{"formula": "α-cristobalite SiO2(101) with 4.9 single silanols per nm²", "case": "reaction O-H* + HfCl4 → O-HfCl3* + HCl at a full inhibitor layer of (dimethylamino)trimethylsilane (bound by SiMe3(NMe2) + H* → SiC3H9* + C2H7N; 2.5 per nm²), 1.63 nm² cell", "xc": "r2SCAN+rVV10", "remark": "not checked against measurements; from a constrained structure, not a true saddle; the true top may be higher", "transition-state energy (relative to the separated reactants) [eV]": 0.29, "shift of the transition-state energy by the inhibitor (inhibited less uninhibited surface, each at its best site) [eV]": 1.09}
{"formula": "amorphous HfO2 surface with an OH density of 6.7 nm⁻²", "case": "reaction [C7H5O2]* + HfCl4 → Cl* + [C7H5O2]HfCl3* at a full inhibitor layer of benzoic acid (bound by PhCOOH + OH* → C7H5O2* + H2O; 5.0 per nm²), less one molecule per cell,, simulation cell cross-section 1.19 nm²", "xc": "rev-vdW-DF2//r2SCAN+rVV10", "remark": "not checked against measurements; in the adsorbed product the ligand only bridges to the surface; one patch of a glass that a learned potential made; other bonds change too", "reaction energy (from the separated reactants to the adsorbed products) [eV]": -0.06}
{"formula": "bare W(110) surface", "case": "reaction Mo(cht)(CO)3 → C10H7MoO3* + H* (by C-H scission; Mo(cht)(CO)3 = tricarbonyl(cycloheptatriene)molybdenum) at a full inhibitor layer of butylphosphonic acid (bound by BuPO3H2 → PC4H10O3* + ½ H2; 5.4 per nm²), A = 1.48 nm², P = 10 Pa", "xc": "transition-state theory on r2SCAN+rVV10", "remark": "not checked against measurements; a surface atom is drawn up, over an unknown barrier; from a constrained structure, not a true saddle; the inhibitors move aside, over an unknown barrier; with estimated vibrations", "log10 of the rate constant of the reaction from the adsorbed state in s⁻¹ (250 °C)": -81.9}
{"formula": "pristine TiN(100)", "case": "tricarbonyl(1,3-cyclohexadiene)ruthenium adsorbed on a full inhibitor layer of trimethoxy(propyl)silane (bound by Si(nPr)(OMe)3 → SiC5H13O2* + CH3O*; 1.7 per nm²), less one molecule per cell,, simulation cell cross-section 1.78 nm²", "xc": "optB88-vdW//r2SCAN+rVV10", "remark": "not checked against measurements", "molecular adsorption energy (negative if bound) [eV]": -1.04}
{"formula": "Ru(0001) at full monolayer H* coverage on fcc sites", "case": "tricarbonyl(trimethylenemethane)ruthenium adsorbed, simulation cell cross-section 1.01 nm²", "xc": "r2SCAN+rVV10", "change in the cell's dipole moment on adsorption (positive if its positive end points outward) [e Å]": 0.11, "change in work function on adsorption [eV]": -0.19, "zero-point correction to the adsorption energy [eV]": 0.01, "harmonic entropy of adsorption (250 °C, 1 bar) [J/(mol K)]": -169}